DFT results

rhombohedral LiLaMn2O6 (space group R32) / DFT (r2SCAN) / maximum local moment m_max 2.38 Bohr magnetons / magnetization 0.00 T / energy gain of the FM state over the most stable alternative spin configuration -56 meV per magnetic atom
rhombohedral TlFe(CO3)2 (space group R-3c) / DFT (r2SCAN) / maximum local moment m_max 3.95 Bohr magnetons / magnetization 0.00 T / energy gain of the FM state over the most stable alternative spin configuration -29 meV per magnetic atom
cubic MgCo2Sn (space group Fm-3m) / DFT (r2SCAN) / maximum local moment m_max 1.21 Bohr magnetons / magnetization 0.00 T / modulus of the electron spin polarization P(EF) 0.0 % / energy gain of the FM state over the most stable alternative spin configuration -73 meV per magnetic atom
orthorhombic CdCoO3 (space group Pnma) / DFT (r2SCAN) (remark: the magnetic order is undecided) / maximum local moment m_max 0.87 Bohr magnetons / magnetization 0.00 T / energy gain of the FM state over the most stable alternative spin configuration -2 meV per magnetic atom